Simulation summary

* Nb-V-Al compound Nb$_{12}$VAl$_3$ (space group Pmmm): DFT (r2SCAN) magnetisation 0.035 T, spin polarisation at Fermi level -9 %
* S$_4$Se$_2$VW$_2$ (space group P3m1): r2SCAN+rVV10 magnetisation 0.067 T
* O$_2$TeV (space group C2/m): r2SCAN+U+rVV10 magnetisation 0.20 T, spin polarisation at Fermi level 25 %
* rubidium copper cobalt chloride (Rb$_2$CuCoCl$_6$) (space group C2/m): r2SCAN+U magnetisation 0.096 T
* Ba-Ca-Ga compound BaCaGa (space group P4/nmm): DFT (r2SCAN) magnetisation 0.097 T, spin polarisation at Fermi level -76 %
* Co-Pt compound Co$_3$Pt (space group I4/mmm): DFT (r2SCAN) magnetisation 1.49 T, spin polarisation at Fermi level -71 % [measured: Co3Pt (hexagonal, P63/mmc): saturation magnetisation = 1.382 T]
* CsBaTiF6 (space group Imma): r2SCAN+U magnetisation 0.067 T
* K3OsO4(OH)2 (space group P21/m): DFT (r2SCAN) magnetisation 0.067 T
* C$_{18}$H$_{18}$N$_4$NiO$_6$ (space group P$\bar{1}$): r2SCAN+rVV10 magnetisation 0.054 T
* tantalum diselenide (TaSe$_2$) (space group P$\bar{1}$): r2SCAN+rVV10 magnetisation 0.011 T, spin polarisation at Fermi level 29 %
* MnNa$_3$OS$_3$ (space group Cmc2$_1$): DFT (r2SCAN) magnetisation 0.14 T
* Ti-Pd-Pt compound Ti$_2$Pd$_3$Pt (space group Cmmm): DFT (r2SCAN) magnetisation 0.17 T, spin polarisation at Fermi level 48 %
* Y-Fe-Al compound YFeAl$_2$ (space group Cmcm): DFT (r2SCAN) magnetisation 0.33 T, spin polarisation at Fermi level -38 %
* potassium sodium plutonium fluoride (K$_2$NaPuF$_8$) (space group I4/mmm): DFT (r2SCAN) magnetisation 0.19 T
* lithium europium arsenide (LiEuAs) (space group Pnma): DFT (r2SCAN) magnetisation 1.24 T, spin polarisation at Fermi level 100 %
* Co-Ni-Pt compound CoNiPt (space group Imm2): DFT (r2SCAN) magnetisation 0.97 T, spin polarisation at Fermi level -59 %
* cerium neptunium nitride (Ce$_2$NpN$_4$) (space group Pbam): DFT (r2SCAN) magnetisation 0.33 T, spin polarisation at Fermi level 100 %
* SrHgNpBr6 (space group P312): r2SCAN+rVV10 magnetisation 0.099 T
* tantalum cobalt arsenide (TaCoAs) (space group Pnma): DFT (r2SCAN) magnetisation 0.22 T, spin polarisation at Fermi level 6 %
* Ba2NpNbO6 (space group C2/m): DFT (r2SCAN) magnetisation 0.30 T, spin polarisation at Fermi level 100 %
* lithium neptunium molybdenum oxide (LiNpMo$_2$O$_8$) (space group C2): r2SCAN+U magnetisation 0.29 T
* C6H9GdO9 (space group P21): r2SCAN+rVV10 magnetisation 0.35 T
* cesium potassium zirconium chloride (Cs2KZrCl6) (space group Fm-3m): r2SCAN+rVV10 magnetisation 0.036 T
* manganese niobium sulfide (Mn$_2$NbS$_6$) (space group C2/m): r2SCAN+rVV10 magnetisation 0.36 T, spin polarisation at Fermi level -74 %